Computed values

| compound | case | functional | remark | result |
|---|---|---|---|---|
| Al on Ta's site in amorphous Ta39Al14N47 | mean over sites | r²SCAN | not checked against measurements; a learned potential made the glass | substitutional defect formation energy (bulk Al and bulk Ta reservoirs) 0.78 eV |
| W in place of one Nb atom 0.7 Å below the Si-terminated NbSi2(10-12) surface | - | RPBE on rescaled rev-vdW-DF2 geometries | the same calculation in rev-vdW-DF2 missed its lab check on pure metals | ΔE_sub (W from W(s), Nb to Nb(s)) 0.59 eV; ΔE_seg (this site minus the equivalent site at 4.1 Å depth) -0.13 eV |
| Cl substituting for one Al atom in the top layer of Al/Ir-terminated IrAl(110) | relaxed Cl position: off-site | RPBE on rescaled rev-vdW-DF2 geometries | the same calculation in rev-vdW-DF2 missed its lab check on pure metals | substitutional formation energy E_f (μ_Cl from gaseous HCl minus 1/2 H₂, μ_Al from bulk solid Al) 2.29 eV; ΔE_seg (this site minus the equivalent site at 4.4 Å depth) -5.29 eV |
| substitutional Cu on the W site in amorphous WSi₂ | site average | PBEsol on r2SCAN geometries | not checked against measurements; a learned potential made the glass | substitutional defect formation energy (bulk Cu and bulk W reservoirs) 1.03 eV |
| N in place of one Al atom 4.9 Å below the Al/Sc-terminated Al3Sc(111) surface | N relaxes off the site | RPBE on rescaled rev-vdW-DF2 geometries | the same calculation in rev-vdW-DF2 missed its lab check on pure metals | ΔE_sub (N from NH₃(g) − 3/2 H₂(g), Al to Al(s)) 1.30 eV |
| F in place of one Ti atom 2.2 Å below the Ti(0001) surface | F relaxes off the site | rev-vdW-DF2 | this method missed its lab check on pure metals; magnetic, but relaxed without spin; metastable, as a structure with a displaced host atom lies over 1 eV lower | substitutional formation energy E_f (μ_F from gaseous HF minus 1/2 H₂, μ_Ti from bulk solid Ti) 0.60 eV; ΔE_seg (this site minus the equivalent site at 4.5 Å depth) 0.28 eV |
| Sn in place of one Rh atom 1.2 Å below the Rh(110) surface | - | BEEF-vdW on rescaled rev-vdW-DF2 geometries | the same calculation in rev-vdW-DF2 missed its lab check on pure metals | energy to substitute tin for rhodium, with solid α-tin and solid rhodium as reservoirs -1.24 eV |
| substitutional N atom in the topmost atomic layer of the stepped Mo(321) surface | relaxed N position: off-site | RPBE on rescaled rev-vdW-DF2 geometries | the same calculation in rev-vdW-DF2 missed its lab check on pure metals; metastable, as the impurity lies lower away from the site | ΔE_sub (N from NH₃(g) − 3/2 H₂(g), Mo to Mo(s)) -0.03 eV; ΔE_seg (this site minus the equivalent site at 4.0 Å depth) -2.75 eV |
| Mn in place of one Cu atom 2.5 Å below the Cu(110) surface | - | BEEF-vdW on rescaled rev-vdW-DF2 geometries | the same calculation in rev-vdW-DF2 missed its lab check on pure metals | E_sub (vs. free Mn atom and solid Cu) -3.02 eV; ΔE_seg (this site minus the equivalent site at 3.7 Å depth) -0.09 eV |
| Pt substituting for one Ti atom at a depth of 1.0 Å in Si-terminated C54 TiSi₂(111) | shortest axis a, longest axis c | r2SCAN+rVV10 on rescaled rev-vdW-DF2 geometries | the same calculation in rev-vdW-DF2 missed its lab check on pure metals; the clean surface is partly reconstructed | ΔE_sub (Pt from Pt(s), Ti to Ti(s)) 0.27 eV; ΔE_seg (this site minus the equivalent site at 4.7 Å depth) -1.28 eV |
| substitutional Nb atom in the top layer of W(110) | - | r2SCAN+rVV10 on rescaled rev-vdW-DF2 geometries | the same calculation in rev-vdW-DF2 missed its lab check on pure metals | ΔE_sub (Nb from Nb(s), W to W(s)) -0.77 eV; ΔE_seg (this site minus the equivalent site at 4.4 Å depth) -0.36 eV |
| single Ag-for-Rh substitution 2.3 Å under the mixed Al–Rh termination of RhAl(110) | - | r2SCAN+rVV10 on rescaled rev-vdW-DF2 geometries | the same calculation in rev-vdW-DF2 missed its lab check on pure metals | ΔE_sub (Ag from Ag(s), Rh to Rh(s)) 2.18 eV; ΔE_seg (this site minus the equivalent site at 4.3 Å depth) -0.55 eV |
| one Mo atom filling a single W vacancy 5.1 Å beneath the Si-terminated (112) facet of tetragonal-phase WSi₂ | - | BEEF-vdW on rescaled rev-vdW-DF2 geometries | the same calculation in rev-vdW-DF2 missed its lab check on pure metals | ΔE_sub (Mo from Mo(s), W to W(s)) -0.49 eV |
| platinum incorporated at one Si lattice site 1.9 Å beneath the TaSi₂(101̄2) surface (Si-terminated) | - | r2SCAN+rVV10 on rescaled rev-vdW-DF2 geometries | the same calculation in rev-vdW-DF2 missed its lab check on pure metals | ΔE_sub (Pt from Pt(s), Si to Si(s)) 0.69 eV; ΔE_seg (this site minus the equivalent site at 4.2 Å depth) -0.34 eV |
| F replacing one Ni atom at a depth of 0.7 Å in Ni-terminated δ-Ni₂Si(100) | b < a < c setting, F relaxes off-site | rev-vdW-DF2 | this method missed its lab check on pure metals; the clean slab may be magnetic | ΔE_sub for μ(F) = E(HF gas) − ½ E(H₂ gas) and μ(Ni) = E(FM solid Ni) -0.35 eV |
| molybdenum incorporated at one Si lattice site 4.6 Å beneath the NiSi₂(111) surface (Si-terminated) | relaxed Mo position: off-site | RPBE on rescaled rev-vdW-DF2 geometries | the same calculation in rev-vdW-DF2 missed its lab check on pure metals | ΔE_sub (Mo from Mo(s), Si to Si(s)) 0.67 eV |